According to r²SCAN+rVV10, the reaction Hf(MeCp)2Me(OMe) → Hf(MeCp)2(OMe)* + Me* (Hf(MeCp)2Me(OMe) = methoxo(methyl)bis(methylcyclopentadienyl)hafnium) at a full inhibitor layer of bis(dimethylamino)dimethylsilane (bound by SiMe2(NMe2)2 → SiC6H17N2* + ½ H2; 1.9 per nm²) on bare Ru(0001) (1.57 nm² cell) (remark: not checked against measurements; a product has no bond to the surface, and might desorb; the inhibitors move aside, over an unknown barrier) has a ΔE, separated reactants → adsorbed products of 0.21 eV.